First-principles data

CsRbMgI4 in I4mm / HSE / density: 3.892 g/cm³ / mean distance to the nearest neighbour: 3.171 Å / lattice constant a: 5.863 Å / lattice constant c: 18.62 Å / mean distance from Cs to its 9 nearest neighbours: 4.031 Å / mean distance from Rb to its 9 nearest neighbours: 3.993 Å
ordered LaTa2Si1.5Ge0.5C in I4mm / r²SCAN / density: 9.227 g/cm³ / mean distance to the nearest neighbour: 2.367 Å / lattice constant a: 6.086 Å / lattice constant c: 11.49 Å / mean distance from Si to its 5 nearest neighbours: 2.646 Å / mean distance from Ge to its 5 nearest neighbours: 2.696 Å